DFT results

| Crystal | Symmetry | System | Method | Li–N nearest-neighbour bond length for charge +4 [Å] | Displacement of Li from the lattice site in charge state +4 [Å] | Li–N nearest-neighbour bond length for charge +1 [Å] | Displacement of Li from the lattice site in charge state +1 [Å] | Li–N nearest-neighbour bond length for charge 0 [Å] | Displacement of Li from the lattice site in charge state 0 [Å] |
|---|---|---|---|---|---|---|---|---|---|
| ordered In$_{0.125}$Al$_{0.875}$N | Cm | Li$_{In}$ defect, ordered phase of the alloy | DD-RSH-CAM | 1.85 | 1.05 | 1.88 | 0.12 | 1.86 | 0.22 |